Simulation summary

[DFT-r2SCAN] low-density a-InGaZnO4 model with ρ = 5.53 g·cm⁻³, O atom (neighbours Ga at 1.81 Å (which has 3 O), In at 2.16 Å (5 O), In at 2.18 Å (6 O); 3.17 Å from the defect) at an O vacancy (charge +1; the missing O was bonded to 3 In and 1 Ga; nearest metals In at 1.8 Å, Ga at 2.0 Å, In at 2.5 Å, In at 2.6 Å and Zn at 3.2 Å) (remark: not checked against measurements; a learned potential made the glass; this form is never the stable one in HSE06): isotropic ¹⁷O hyperfine coupling = -31.7 MHz, principal ¹⁷O hyperfine value (smallest in size) = -20.2 MHz, principal ¹⁷O hyperfine value (middle in size) = -20.4 MHz, principal ¹⁷O hyperfine value (largest in size) = -54.6 MHz